Task: estimate the DD-r2SCAN result for a Sn–H defect pair (Sn_Zn–H_i) in wurtzite ZnO (net spin 1 μB at charge +2 and 0 μB at charge +1) (remark: one charge is never the lowest (negative U); the pair isn't bound at some charges; such values missed their lab check).
Answer: relaxation energy (charge +2, from the geometry of charge +1) 0.89 eV, Huang Rhys factor (charge +2, from the geometry of charge +1) 28, effective phonon energy (charge +2, along the +2/+1 configuration coordinate) 28 meV, relaxation energy (charge +1, from the geometry of charge +2) 0.92 eV, Huang Rhys factor (charge +1, from the geometry of charge +2) 27 and effective phonon energy (charge +1, along the +2/+1 configuration coordinate) 30 meV

Task: estimate the r2SCAN+rVV10//rev-vdW-DF2 result for H(ads) on RhAl(110) with Al/Rh termination and 6.9 Cl(ads) per nm² already present (1.01 nm² cell) (remark: the same calculation in rev-vdW-DF2 missed its lab check on clean surfaces).
Answer: formation energy (against H2(g)) -0.46 eV and change in adsorption energy from the clean surface (positive if weaker) 0.15 eV

Q: What does r2SCAN+rVV10 give for a C atom (in CH3In; bonded to 3 H and In) of reacted InMe3 (split into CH3In (on C and Si), CH3 (on Si) and CH3 (on C)) on bare 4H-SiC(11-20) (coverage 0.93 per nm²) (remark: other products may be lower)?
A: The bond length C-H is 1.09 Å, the bond length C-In is 2.15 Å and the height above the adsorbate-free surface's top heavy atom is 3.4 Å.

Q: What does PBEsol on rescaled r2SCAN geometries give for a free-standing 0.8 nm thick (10-10) film of Pd2Al3 (P-3m1) (7 atomic layers, both faces Al-terminated, 300 K, current along [1-210]) (remark: not checked against measurements)?
A: The ballistic conductance per width (Fermi level shifted by -0.2 eV) is 4.21 G₀/nm, the ballistic conductance per width (Fermi level shifted by -0.1 eV) is 4.35 G₀/nm, the ballistic conductance per width (Fermi level shifted by +0.1 eV) is 4.93 G₀/nm and the ballistic conductance per width (Fermi level shifted by +0.2 eV) is 6.18 G₀/nm.

Q: What does r2SCAN ΔSCF on r2SCAN+rVV10 geometries give for a surface Ga atom (bonded to H and 3 O; 0.2 Å below the adsorbate-free surface's top heavy atom) beside reacted B2H6 (split into B2H5 (on O) and H (on Ga)) on bare (010) face of beta-Ga2O3 (coverage 0.73 per nm²) (remark: its lab check passed, but had no case like this; the surface is metastable, as it has a lower form; its calibration, in a metal, may not carry over; other products may be lower)?
A: The core-level Ga 2p3/2 binding energy (from the vacuum level of the adsorbate-free surface, calibrated to one measured line) is 1122.71 eV.

Task: estimate the r2SCAN+rVV10 result for wurtzite GaN with Mg on 25% of the cation sites and Mo on 8.33% of the cation sites (stress-free, one quasi-random Ga32Mg12Mo4N48 cell, uniform polarization reversal through the layered hexagonal structure) (remark: an electronic state is unsure).
Answer: volume per cation site (at the transition state) 22.80 Å³ and c/a ratio (at the transition state) 1.343

Task: estimate the LC-ωPBE-D3(BJ)/SMD//B3LYP-D4 result for the aqueous cleavage of the Si-N bond of Si(NH2)(OH)2-N(SiH3)2 (a cluster model of silicon nitride) by HF (3 further explicit waters, etchant at 1 mol/L, associative path) (remark: this method missed its lab check; in ωB97M-V/SMD it lies below a neighboring minimum, so is no barrier from that side).
Answer: Gibbs energy of the third transition state relative to the separated reactants (H transfer, 25 °C) 33.9 kJ/mol

Task: estimate the optB86b-vdW on r2SCAN geometries result for Cr diffusion via vacancies in hexagonal ZrB2 (P6/mmm) (on Zr's site, paired with a vacancy of Zr, rich limits set by the pure elements or spontaneous vacancies, ignoring other compounds) (remark: the same calculation in r2SCAN missed its lab check; may not be converged with the cell's size; diffusion in real samples may be far faster).
Answer: activation energy of diffusion with equilibrium vacancies (Zr-rich) 10.26 eV and activation energy of diffusion with equilibrium vacancies (B-rich) 7.10 eV